Computed values

CuMn2Ni2Pd [I4/mmm], I4/mmm chemical order, 67% hetero-pairs by v2-sregTM -> net spin moment 1.5 μB per atom
Al4Ir4Mn2NiPtTi4 [I-42m] by MACE-MPA-0 (machine-learned potential) (remark: without LO-TO splitting) -> highest phonon wavenumber at q = 0 (without LO–TO splitting) 333 cm⁻¹
Co5Ni3 [Cmmm], uniaxial strain ε = +2.25% along [100] by PET-OMat-S (machine-learned potential) -> energy relative to the unstrained structure 2.326 meV/atom, σ_uniaxial (tensile > 0) 3.180 GPa
KLiO4S [I-4] by DFT (PBEsol) -> conduction-band effective mass 0.62 m_e
NbW6Al [P4/mmm] by TM -> mean density of states in a window of roughly ±0.2 eV centred on E_F 0.737 states/eV per atom
aluminum monotelluride [Fm-3m] by r2SCAN meta-GGA -> mean density of states in a window of roughly ±0.2 eV centred on E_F 0.426 states/eV per atom, mean Fermi speed 10.12 10⁵ m/s
LiO6Pb2Ru [I4/m] by MACE-MPA-0 (machine-learned potential) (remark: doubtful: it relaxed to a cell whose proportions differ from the given one's by over 8%) -> V/N 13 Å³ per atom
BeMg3S2Se2 [R3m], (10-10) biaxial strain, ε = -2.25% by TASK -> reciprocal of the direction-averaged inverse hole effective mass 0.746 m_e
F6NO2Pt [Cmmm], uniaxial [010] strain of +1.6%, laterally clamped by rev-vdW-DF2 -> calculated E_g 0.0 eV
Ge6Ir7Y4 [Im-3m] by HSE06 hybrid DFT -> calculated E_g 0.0 eV
HfNbS6Zr [R3] by r2SCAN+rVV10 -> lowest zone-center optical phonon frequency (negative if imaginary) 69.61 cm⁻¹
Hg3Se2Te [P31m] by PET-OMAD-S (machine-learned potential) -> formation energy -0.2 eV per atom
Ni3PdV2 [P4/mmm] by r2SCAN meta-GGA -> formation energy -0.1 eV per atom
Mn3Ga4 [Immm] by mBEEF -> net spin moment 1.3 μB per atom
Co3Hf2Si [P63/mmc] by r2SCAN meta-GGA -> mean density of states in a window of roughly ±0.4 eV centred on E_F 0.751 states/eV per atom, polycrystalline shear modulus in the Voigt-Reuss-Hill approximation 103.2 GPa, Young's modulus E in the Hill approximation 265.9 GPa, elastic stiffness coefficient c11 393.4 GPa, elastic stiffness coefficient c12 97.05 GPa, elastic stiffness coefficient c13 129.2 GPa
AuBiO2 [P63/mmc] by HSE06 hybrid DFT -> formation energy -0.7 eV per atom
Ge2NbNi [P4/nmm], NSP calculation by AM05 (remark: doubtful: it includes the strain energy of another functional's geometry) -> total energy minus that of the run with ferromagnetic starting moments 3.25 meV per Ni atom
CoTa2W2 [I4/mmm] by DFT (PBEsol) (remark: not the ground state) -> transverse wave speed c_T in a polycrystalline solid 2.262 km/s, elastic-constant Debye temperature T_D 304.3 K
Fe2Si3Ti [Cmmm] by PET-OMat-S (machine-learned potential) -> V/N 14 Å³ per atom
Au3BiNa2PRb [R3m] by DFT (PBEsol) -> formation energy -0.3 eV per atom
Ga3PAsSb [P3m1] by r2SCAN meta-GGA -> lattice parameter a 4.070 Å, cell length c 39.93 Å, mass per unit volume 5.066 g cm⁻³, mean NN distance 2.440 Å
Rb2SCl4Br2 [I4/mmm] by DFT (PBEsol) -> reciprocal of the direction-averaged inverse hole effective mass 1.467 m_e, polycrystalline shear modulus in the Voigt-Reuss-Hill approximation 7.89 GPa, Young's modulus E in the Hill approximation 19.93 GPa, elastic stiffness coefficient c11 25.33 GPa, elastic stiffness coefficient c12 6.71 GPa
Hf8PdRu3 [P4/mmm] by r2SCAN meta-GGA (remark: doubtful) -> elastic stiffness coefficient c12 80.60 GPa
Co2MoNbRu2 [Cm] by DFT (PBEsol) -> V/N 13 Å³ per atom
C6Ge3Sn [I-4m2] by r2SCAN meta-GGA -> formation energy 0.9 eV per atom
Os3Ge [P63/mmc] by HSE06 hybrid DFT -> mean density of states in a window of roughly ±0.2 eV centred on E_F 0.811 states/eV per atom
Al4CdIn3Ir4Rh4 [P-43m] by DFT-LDA (remark: doubtful: it includes the strain energy of another functional's geometry) -> formation energy -0.5 eV per atom
B2Co3V [P6/mmm] by TASK -> calculated E_g 0.0 eV
CdO4U [R-3m], (0001) biaxial strain, ε_∥ = +4.5%, ε_⊥ = 0 by r2SCAN+SOC (remark: doubtful) -> conduction-band effective mass 5.97 m_e
BaSr3Hf4O12 [Amm2] by MACE-MPA-0 (machine-learned potential) -> formation energy -3.5 eV per atom
CaO3Sb [R-3] by r2SCAN meta-GGA -> V/N 14 Å³ per atom
MoS4Te2W2 [Cm] by r2SCAN+D3(BJ) -> V/N 20 Å³ per atom